DFT results

| Formula | Space group | Case | Functional | Remark | Result |
|---|---|---|---|---|---|
| HfSiO₄ | I4₁/amd, #141 | Hᵢ migration, path: the lowest for long-range travel along one line, charge +1 | r2SCAN meta-GGA | not checked against measurements | diffusion barrier at -1.5% volume change under isotropic (hydrostatic) strain 0.370 eV; diffusion barrier at +1.5% volume change under isotropic (hydrostatic) strain 0.377 eV; migration barrier E_m (ε_biaxial = -2%, (001) plane) 0.342 eV; migration barrier E_m (ε_biaxial = +2%, (001) plane) 0.409 eV; migration energy at -1% strain under uniaxial stress along [100], most favorable orientation 0.396 eV; migration energy at +1% strain under uniaxial stress along [100], most favorable orientation 0.413 eV |
| bare Ru(0001) | - | reaction Ti(NMe2)4 → Ti(NMe2)3* + NMe2* (Ti(NMe2)4 = tetrakis(dimethylamido)titanium) at a full inhibitor layer of bis(dimethylamino)dimethylsilane (bound by SiMe2(NMe2)2 → SiC6H17N2* + ½ H2; 1.9 per nm²), less one molecule per cell,, 1.57 nm² cell | r2SCAN+rVV10 | the inhibitors move aside, over an unknown barrier | net Bader charge of the reacting Ru atom at the TS -0.07 e; net Bader charge of the reacting Ti atom at the TS 1.85 e; net Bader charge of the reacting N atom at the TS -1.13 e |